MoO2Cl2 adsorbed on the Mo(321) surface was studied in optB88-vdW//rev-vdW-DF2 (remark: the same calculation in rev-vdW-DF2 missed its lab check on binding energies; some starts fell apart, so it may be short-lived), where its harmonic free energy of adsorption at 10 Pa (200 °C) equals -4.66 eV, its harmonic free energy of adsorption at 10 Pa (300 °C) equals -4.37 eV and its harmonic free energy of adsorption at 10 Pa (400 °C) equals -4.09 eV.
CH3Br adsorbed on the Si-terminated (10-11) surface of hexagonal MoSi2 was studied in optB88-vdW//rev-vdW-DF2 (remark: the same calculation in rev-vdW-DF2 missed its lab check on binding energies), where its harmonic free energy of adsorption at 10 Pa (200 °C) equals 0.59 eV, its harmonic free energy of adsorption at 10 Pa (300 °C) equals 0.80 eV and its harmonic free energy of adsorption at 10 Pa (400 °C) equals 1.00 eV.
an HEtCp molecule adsorbed on the (10-11) surface of ruthenium (EtCpH: 1-ethylcyclopentadiene) was studied in optB88-vdW//rev-vdW-DF2 (remark: the same calculation in rev-vdW-DF2 missed its lab check on binding energies), where its harmonic free energy of adsorption at 10 Pa (200 °C) equals -1.27 eV, its harmonic free energy of adsorption at 10 Pa (300 °C) equals -0.96 eV and its harmonic free energy of adsorption at 10 Pa (400 °C) equals -0.66 eV.
RhF3 adsorbed on the Rh(111) surface was studied in rev-vdW-DF2 (remark: this method missed its lab check on binding energies; some starts fell apart, so it may be short-lived), where its harmonic free energy of adsorption at 10 Pa (200 °C) equals -2.32 eV, its harmonic free energy of adsorption at 10 Pa (300 °C) equals -2.05 eV and its harmonic free energy of adsorption at 10 Pa (400 °C) equals -1.77 eV.
Al/Sc-terminated Al3Sc(111) with adsorbed Al(C2H5)Br2 was studied in r2SCAN+rVV10//rev-vdW-DF2 (remark: the same calculation in rev-vdW-DF2 missed its lab check on binding energies; some starts fell apart, so it may be short-lived), where its harmonic free energy of adsorption at 10 Pa (200 °C) equals -0.77 eV, its harmonic free energy of adsorption at 10 Pa (300 °C) equals -0.50 eV and its harmonic free energy of adsorption at 10 Pa (400 °C) equals -0.23 eV.
Within r2SCAN+rVV10//rev-vdW-DF2, O2 adsorbed on Ir(211) (remark: the same calculation in rev-vdW-DF2 missed its lab check on binding energies) is found to have a harmonic free energy of adsorption at 10 Pa (200 °C) of -1.31 eV, a harmonic free energy of adsorption at 10 Pa (300 °C) of -1.07 eV and a harmonic free energy of adsorption at 10 Pa (400 °C) of -0.82 eV.
cyclo[CH(SiCl3)CHCHCHCH] adsorbed on Ni/Si-terminated NiSi(010) (axes b < a < c) was studied in RPBE//rev-vdW-DF2 (remark: the same calculation in rev-vdW-DF2 missed its lab check on binding energies), where its harmonic free energy of adsorption at 10 Pa (200 °C) equals 0.75 eV, its harmonic free energy of adsorption at 10 Pa (300 °C) equals 1.07 eV and its harmonic free energy of adsorption at 10 Pa (400 °C) equals 1.38 eV.
Within RPBE//rev-vdW-DF2, HN(CH3)2 adsorbed on the (131) surface of C54-phase TiSi2 with mixed Si/Ti termination (lattice parameters a < b < c) (remark: the same calculation in rev-vdW-DF2 missed its lab check on binding energies) is found to have a harmonic free energy of adsorption at 10 Pa (200 °C) of 0.33 eV, a harmonic free energy of adsorption at 10 Pa (300 °C) of 0.58 eV and a harmonic free energy of adsorption at 10 Pa (400 °C) of 0.82 eV.